First-principles data

Crystal & Case & Theory & d_min(N–Mo), adsorbate N to surface Mo [Å] & d_min(O–Mo), adsorbate O to surface Mo [Å] & N–O bond length in the adsorbate [Å] \\
\hline
NO adsorbed on Mo(110) precovered with 2.7 CH2CHCH2 per nm² & 1.12 nm² cell & rev-vdW-DF2 & 1.99 & 2.06 & 1.48 \\